Q: What does BEEF-vdW give for Hg$_{3}$SSe$_{2}$ (#9) (remark: doubtful: it includes the strain energy of another functional's geometry)?
A: The formation energy is 0.0 eV per atom.

Task: estimate the PBEsol result for Y$_{3}$CoTe (#11).
Answer: formation energy -0.7 eV per atom